## W3MoS6O2 (Cm)
PBE+D3(BJ) results
mean electron effective mass: 0.90 m_e